Simulation summary

| Formula | Symmetry | Case | Functional | Remark | Net spin moment of the cell [μB] | Largest spin moment on one atom [μB] |
|---|---|---|---|---|---|---|
| stishovite (SiO2) | P42/mnm | P substituting for O, under -3.6% of biaxial strain in the (001) plane, 1 in 16 | PBE | - | 1 | 0.292 |
| tetragonal Hf2GeSiO8 | #82 | Bi replacing Hf (site 2 of 2), 1-in-4 replacement | r2SCAN | doubtful: the moment doesn't fit the electron count, so bands are partly filled on this k-mesh | 0.751 | 0.131 |
| Si | - | neutral single vacancy, 32-atom supercell | PBE | doubtful: the moment doesn't fit the electron count, so bands are partly filled on this k-mesh | 0.667 | 0.043 |
| GeSi2N4 | Pm | C substituting for N (site 3 of 8), 12.5% C | WC | - | 0.999 | 0.689 |
| Na2SO4-V | - | N replacing O, 1-in-16 replacement | r2SCAN | - | 1 | 0.459 |
| rhombohedral In2Ga2AlAs5 | #160 | neutral In antisite on the As site (next to 1 Al and 3 In), 40-atom supercell | r2SCAN+D3(BJ) | doubtful | 0.222 | 0.017 |
| zinc blende ZnS | #216 | In replacing Zn, 1-in-16 replacement | r2SCAN+rVV10 | - | 0.926 | 0.246 |
| PbSi5C6 | P3m1 | neutral C vacancy (site 1 of 6), 36-atom cell | WC | doubtful: the moment doesn't fit the electron count, so bands are partly filled on this k-mesh | 0.556 | 0.100 |
| trigonal SnSi2 | #156 | neutral Si vacancy defect (next to 1 Si and 3 Sn), 24-atom supercell | PBE | doubtful | 0.235 | 0.052 |
| rhombohedral MgZnO2 | #160 | Ni replacing Zn (site 1 of 2), 1-in-8 replacement | PBE | - | 2.029 | 1.552 |
| trigonal HfNbCrN3 | #156 | S replacing N (next to 3 Hf and 3 Nb), 1-in-12 replacement | HSE06 | doubtful: the cells may differ in a second way, such as a distortion that only some of them made, so their differences needn't come from the stated change | 8.792 | 2.429 |
| GeSiO4 | P21212 | neutral Ge vacancy, 24-atom cell | PBE | - | 4 | 0.473 |